4H-carborundum, Ga_{C} center, polytype 4H, site C_h, q = -1, N_def = 1E20 cm^-3, carrier scattering excluded, direction-averaged by r2SCAN + T-matrix and Boltzmann transport (remark: this method missed its lab check on dopants that give free carriers; the defect's scattering is probably a little low) => κ_lat at 300 K with the defect modeled as a pure force-constant perturbation 274 W/m-K
beta-trisilicon tetranitride (space group P63/m), H_{N} center, H relaxed away from the 2c N site (site on the triad axis), neutral charge state, 1E20 defects/cc, mean over directions by PBEsol (partly with r2SCAN force constants) + T-matrix and Boltzmann transport (remark: the same calculation in r2SCAN missed its lab check; this method makes the pure crystal's conductivity far too high; rough, as an atom is too loosely held to be harmonic) => phonon thermal conductivity at 300 K with mean free paths limited to 20 nm by boundary scattering 16.5 W/m-K, phonon thermal conductivity at 300 K with mean free paths limited to 100 nm by boundary scattering 29.4 W/m-K, phonon thermal conductivity at 300 K with mean free paths limited to 1000 nm by boundary scattering 44.2 W/m-K
IGZO (space group R3m), Be_{In} center, ordered structure, charge state -1, off-center Be, free-carrier scattering neglected, defect concentration 1 × 10²⁰ cm⁻³, directionally averaged by r2SCAN + T-matrix and Boltzmann transport (remark: this method missed its lab check on dopants that give free carriers; the real, disordered material conducts heat much less well) => κ_lat at 300 K with the defects modeled as pure mass disorder 22.9 W/m-K
cubic diamond (carbon), Zn_{C} center, q = -2, n_def = 1 × 10²⁰ cm⁻³, no scattering by free carriers by PBEsol (partly with r2SCAN force constants) + T-matrix and Boltzmann transport (remark: the same calculation in r2SCAN missed its lab check on dopants that give free carriers; from a small supercell, whose images affect the defect strongly) => phonon thermal conductivity at 300 K with mean free paths limited to 20 nm by boundary scattering 63.3 W/m-K, phonon thermal conductivity at 300 K with mean free paths limited to 100 nm by boundary scattering 167 W/m-K, phonon thermal conductivity at 300 K with mean free paths limited to 1000 nm by boundary scattering 310 W/m-K
rutile SnO2 (space group P42/mnm), N on O's site, charge -1, no free-carrier scattering, averaged over directions by PBEsol (partly with r2SCAN force constants) + T-matrix and Boltzmann transport (remark: the same calculation in r2SCAN missed its lab check on dopants that give free carriers; the defect's scattering is probably a little low) => 300 K lattice thermal conductivity at a defect density of 1E17 cm-3 38.4 W/m-K, phononic thermal conductivity at 300 K with 1 × 10¹⁸ defects per cubic centimeter 38.3 W/m-K, phononic thermal conductivity at 300 K with 1 × 10¹⁹ defects per cubic centimetre 38.1 W/m-K, phononic thermal conductivity at 300 K with 1 × 10²⁰ defects per cubic centimeter 36.1 W/m-K, lattice part of the thermal conductivity at 300 K with 1 × 10²¹ defects per cm³ 26.8 W/m-K
monoclinic HfO2 (space group P21/c), Ti on Hf's site, neutral, 1e20 defects/cm³, axes a < b < c by HSE06 (partly with r2SCAN force constants) + T-matrix and Boltzmann transport (remark: the same calculation in r2SCAN missed its lab check; the host's anharmonic force constants fit less well than usual) => a-axis phonon thermal conductivity at 300 K 12.4 W/m-K, phonon thermal conductivity in the b direction at 300 K 13.2 W/m-K, lattice thermal conductivity κ_L along c* at 300 K 10.6 W/m-K
corundum-type gallium sesquioxide, Li_{i} center, q = +1, defect density 1×10²⁰ cm⁻³, without phonon-carrier scattering, orientational average by PBEsol (partly with r2SCAN force constants) + T-matrix and Boltzmann transport (remark: the same calculation in r2SCAN missed its lab check on dopants that give free carriers; the defect's scattering is probably a little low) => phonon thermal conductivity at 300 K including only the defect's force-constant perturbation and not its mass 14.3 W/m-K
zinc-blende boron monophosphide, Hf_{B} center, +1 charge state, Hf displaced from the lattice site on relaxation, without phonon–carrier scattering by PBEsol (partly with r2SCAN force constants) + T-matrix and Boltzmann transport (remark: the same calculation in r2SCAN missed its lab check on dopants that give free carriers; from a small supercell, whose images affect the defect strongly) => 300 K lattice thermal conductivity at a defect density of 1E17 cm-3 486 W/m-K, phononic thermal conductivity at 300 K with 1 × 10¹⁸ defects per cubic centimeter 435 W/m-K, phononic thermal conductivity at 300 K with 1 × 10¹⁹ defects per cubic centimetre 280 W/m-K, phononic thermal conductivity at 300 K with 1 × 10²⁰ defects per cubic centimeter 96.6 W/m-K
zinc-blende aluminum monophosphide (space group F-43m), Co_{Al} center, defect conc. 1E20/cm3, q = -1, 3 unpaired e⁻, excl. free-carrier scattering by r2SCAN + T-matrix and Boltzmann transport (remark: this method missed its lab check on dopants that give free carriers; the defect's scattering is probably a little low; leaves out scattering by the defect's spin or reorientation) => κ_lat at 300 K with the defect modeled as a pure force-constant perturbation 93.9 W/m-K
wurtzite beryllium monoxide, Hf_{Be} center, q = +2, n_def = 1 × 10²⁰ cm⁻³, no scattering by free carriers by PBEsol (partly with r2SCAN force constants) + T-matrix and Boltzmann transport (remark: the same calculation in r2SCAN missed its lab check on dopants that give free carriers; the defect's scattering is probably a little low; rough, as a distortion around the defect is nearly unstable) => κ_L (⊥ c, 300 K) 124 W/m-K, lattice thermal conductivity along the c axis at 300 K 136 W/m-K
aluminium nitride, Li_{Al} center, q = -2, defect density 1×10²⁰ cm⁻³, without phonon-carrier scattering, orientational average by HSE06 (partly with r2SCAN force constants) + T-matrix and Boltzmann transport (remark: the same calculation in r2SCAN missed its lab check on dopants that give free carriers; the defect's scattering is probably a little low) => κ_lat at 300 K with the defect modeled as a pure force-constant perturbation 190 W/m-K
zinc-blende boron monoarsenide, Na_{i} center, q = +1, n_def = 1 × 10²⁰ cm⁻³, no scattering by free carriers by HSE06 (partly with r2SCAN force constants) + T-matrix and Boltzmann transport (remark: the same calculation in r2SCAN missed its lab check on dopants that give free carriers) => phonon thermal conductivity at 300 K including only the defect's force-constant perturbation and not its mass 200 W/m-K
zinc-blende GeSi (space group F-43m), Ca on Si's site, ordered model, neutral, Ca relaxed off the site by HSE06 (partly with r2SCAN force constants) + T-matrix and Boltzmann transport (remark: the same calculation in r2SCAN missed its lab check; rough, as it's largely extrapolated to long waves; rough, as its electronic state depends on the k-points; the real, disordered material conducts heat much less well; rough, as it relaxed to another structure than r2SCAN's; that move may be an artifact of one k-point; rough, as its distortion may be an artifact of one k-point) => lattice part of the thermal conductivity at 300 K with 1 × 10²¹ defects per cm³ 7.25 W/m-K
corundum (aluminum(III) oxide), Pd_{Al} center, q = +1, defect density 1×10²⁰ cm⁻³, without phonon-carrier scattering, orientational average by PBEsol (partly with r2SCAN force constants) + T-matrix and Boltzmann transport (remark: the same calculation in r2SCAN missed its lab check on dopants that give free carriers) => κ_lat at 300 K with the defects modeled as pure mass disorder 28.8 W/m-K
cubic diindium trioxide, Nb_{In} center, indium site of C2 point symmetry, charge q = +2, scattering from mobile carriers omitted, [defect] = 1 × 10²⁶ m⁻³ by PBEsol (partly with r2SCAN force constants) + T-matrix and Boltzmann transport (remark: the same calculation in r2SCAN missed its lab check on dopants that give free carriers; the defect's scattering is probably a little low) => κ_lat at 300 K with the defect modeled as a pure force-constant perturbation 11.7 W/m-K
gallium mononitride, Hg_{Ga} center, q = -1, defect density 1×10²⁰ cm⁻³, without phonon-carrier scattering, orientational average by HSE06 (partly with r2SCAN force constants) + T-matrix and Boltzmann transport (remark: the same calculation in r2SCAN missed its lab check on dopants that give free carriers; from a small supercell, whose images affect the defect strongly) => κ_lat at 300 K with the defects modeled as pure mass disorder 109 W/m-K
elemental silicon, Pb_{Si} center, with 1 × 10²⁰ cm⁻³ of charge-neutral defects by PBEsol (partly with r2SCAN force constants) + T-matrix and Boltzmann transport (remark: the same calculation in r2SCAN missed its lab check) => κ_lat at 300 K with the defects modeled as pure mass disorder 49.4 W/m-K, κ_lat at 300 K with the defect modeled as a pure force-constant perturbation 108 W/m-K
aluminium arsenide, C_{Al} center, -1 charge state, excluding phonon scattering by free carriers by PBEsol (partly with r2SCAN force constants) + T-matrix and Boltzmann transport (remark: the same calculation in r2SCAN missed its lab check on dopants that give free carriers; the defect's scattering is probably a little low; from a small supercell, whose images affect the defect strongly) => 300 K lattice thermal conductivity at a defect density of 1E17 cm-3 70.5 W/m-K, phononic thermal conductivity at 300 K with 1 × 10¹⁸ defects per cubic centimeter 69.7 W/m-K, phononic thermal conductivity at 300 K with 1 × 10¹⁹ defects per cubic centimetre 63.5 W/m-K, phononic thermal conductivity at 300 K with 1 × 10²⁰ defects per cubic centimeter 38.3 W/m-K, lattice part of the thermal conductivity at 300 K with 1 × 10²¹ defects per cm³ 13.1 W/m-K
c-boron nitride, Ge_{B} center, q = +1, n_def = 1 × 10²⁰ cm⁻³, no scattering by free carriers by PBEsol (partly with r2SCAN force constants) + T-matrix and Boltzmann transport (remark: the same calculation in r2SCAN missed its lab check on dopants that give free carriers; the defect's scattering is probably a little low; from a small supercell, whose images affect the defect strongly) => phonon thermal conductivity at 300 K with mean free paths limited to 20 nm by boundary scattering 58.3 W/m-K, phonon thermal conductivity at 300 K with mean free paths limited to 100 nm by boundary scattering 142 W/m-K, phonon thermal conductivity at 300 K with mean free paths limited to 1000 nm by boundary scattering 239 W/m-K
gallium monoarsenide, Ba_{Ga} center, off-centre Ba configuration, q = -1, n_def = 1 × 10^20 cm^-3, phonon–electron scattering omitted by HSE06 (partly with r2SCAN force constants) + T-matrix and Boltzmann transport (remark: the same calculation in r2SCAN missed its lab check on dopants that give free carriers; the defect's scattering is probably a little low; from a small supercell, whose images affect the defect strongly; rough, as an atom is too loosely held to be harmonic) => κ_lat at 300 K with the defect modeled as a pure force-constant perturbation 15.2 W/m-K
magnesium monoxide, As_{O} center, defect conc. 1E20/cm3, q = +1, 2 unpaired e⁻, excl. free-carrier scattering by PBEsol (partly with r2SCAN force constants) + T-matrix and Boltzmann transport (remark: the same calculation in r2SCAN missed its lab check on dopants that give free carriers; leaves out scattering by the defect's spin or reorientation) => κ_lat at 300 K with the defects modeled as pure mass disorder 45.2 W/m-K
AlSb (space group F-43m), C on Al's site, charge +1, no free-carrier scattering by HSE06 (partly with r2SCAN force constants) + T-matrix and Boltzmann transport (remark: the same calculation in r2SCAN missed its lab check on dopants that give free carriers; the defect's scattering is probably a little low) => 300 K lattice thermal conductivity at a defect density of 1E17 cm-3 68.4 W/m-K, phononic thermal conductivity at 300 K with 1 × 10¹⁸ defects per cubic centimeter 66.9 W/m-K, phononic thermal conductivity at 300 K with 1 × 10¹⁹ defects per cubic centimetre 56.5 W/m-K, phononic thermal conductivity at 300 K with 1 × 10²⁰ defects per cubic centimeter 32.5 W/m-K, lattice part of the thermal conductivity at 300 K with 1 × 10²¹ defects per cm³ 14.5 W/m-K
indium monophosphide, Sb_{In} center, charge state +1, 1 unpaired electron, free-carrier scattering neglected, defect concentration 1 × 10²⁰ cm⁻³ by HSE06 (partly with r2SCAN force constants) + T-matrix and Boltzmann transport (remark: the same calculation in r2SCAN missed its lab check on dopants that give free carriers; the defect's scattering is probably a little low; leaves out scattering by the defect's spin or reorientation; from a small supercell, whose images affect the defect strongly) => phonon thermal conductivity at 300 K with mean free paths limited to 20 nm by boundary scattering 3.84 W/m-K, phonon thermal conductivity at 300 K with mean free paths limited to 100 nm by boundary scattering 8.04 W/m-K, phonon thermal conductivity at 300 K with mean free paths limited to 1000 nm by boundary scattering 13.8 W/m-K
monoclinic zirconium(IV) oxide, H_{O} center, threefold-coordinated O site, +1 charge state, free-carrier scattering neglected, defect concentration 1×10²⁰ cm⁻³, directionally averaged by HSE06 (partly with r2SCAN force constants) + T-matrix and Boltzmann transport (remark: the same calculation in r2SCAN missed its lab check on dopants that give free carriers; the defect's scattering is probably a little low; the host's anharmonic force constants fit less well than usual) => phonon thermal conductivity at 300 K with mean free paths limited to 20 nm by boundary scattering 4.91 W/m-K, phonon thermal conductivity at 300 K with mean free paths limited to 100 nm by boundary scattering 7.28 W/m-K, phonon thermal conductivity at 300 K with mean free paths limited to 1000 nm by boundary scattering 9.69 W/m-K